DFT results

MACE-MPA-0 (machine-learned potential) gives SrCaSn2O6 in Fm-3m a cell volume per atom of 13.7 Å³ per atom.
r2SCAN predicts that a (10-10) film of CrFe2 (about 10 Å thick ({211} on the underlying cubic axes)) (remark: doubtful) has a work function of 4.37 eV.